| crystal | space group | system | functional | remark | result |
|---|---|---|---|---|---|
| AgIn2Au | Cmmm | - | PET-OMat-S (machine-learned potential) | without LO-TO splitting | top optical phonon 152 cm⁻¹ |
| La2RuAlO6 | P4/mmm | at 7.5 GPa | PET-OMat-S (machine-learned potential) | - | volume 11.4 Å³ per atom |